Computed values

L12 Al<sub>3</sub>Li, (111) surface, 7.0 Å film / r2SCAN (remark: doubtful) / density of states within about 0.2 eV of the Fermi level: 0.432 states/eV per atom
Zn2CdGa2GeO8 [Cm] / PBE / density: 5.906 g/cm³ / mean distance to the nearest neighbour: 1.970 Å / lattice constant a: 17.72 Å / lattice constant b: 3.199 Å / lattice constant c: 5.804 Å / β of the conventional cell: 94.52 °
Al<sub>3</sub>As<sub>7</sub>Ga<sub>4</sub> [R3m], neutral vacancy on the Ga sublattice (site 3 of 4), 56-atom cell, from the pure elements / SevenNet-l3i5 (machine-learned potential) / formation energy: 2.06 eV
MoSSe, substitutional As on the S site in a sheet, 25% As / PBEsol / height between the outermost atoms: 3.494 Å / mean distance from the doped site to its 3 nearest neighbours: 2.576 Å / change in area per atom: 0.390 %
Se<sub>2</sub>Sn<sub>3</sub>Te [P-3m1], substitutional Bi on the Te site, 1 in 4 / LDA / substitution energy: 0.90 eV
ordered PdSe<sub>1.25</sub>S<sub>0.75</sub> [R3] / PET-OMAD-S (machine-learned potential) / shear modulus (Hill average): 18.36 GPa / Young's modulus (Hill average): 51.70 GPa / highest zone-centre vibration of the computed cell: 293.1 cm⁻¹ / Poisson's ratio (Hill average): 0.408 / longitudinal speed of sound in a polycrystal: 4.144 km/s / transverse speed of sound in a polycrystal: 1.632 km/s
Cl<sub>2</sub>CoH<sub>4</sub>O<sub>2</sub> [C2/m], substitutional Fe on the Co site, 1 in 4 / PBEsol / net spin moment of the cell: 13 μB / largest spin moment on one atom: 3.615 μB
AsGe<sub>2</sub>P<sub>3</sub>Zn<sub>2</sub> [C2] / SCAN (remark: doubtful: it includes the strain energy of another functional's geometry) / energy of mixing from ZnGeAs2 and ZnGeP2 in the I-42d structure: 3.890 meV/atom
scheelite-type zirconium orthogermanate, (001) surface, 8.0 Å film / PBE / surface energy: 0.84 J/m2
MoS<sub>3</sub>TaTe [P3m1], neutral interstitial Ta, 24-atom cell, from the pure elements / MACE-MPA-0 (machine-learned potential) (remark: doubtful: it includes the strain energy of another functional's geometry) / formation energy: -0.20 eV
Hf<sub>2</sub>N<sub>2</sub>S [Immm] / PBEsol / lattice constant a: 3.477 Å / lattice constant b: 4.111 Å / lattice constant c: 11.33 Å
As<sub>4</sub>HfMo [Cm] / PBEsol / volume: 17.9 Å³/atom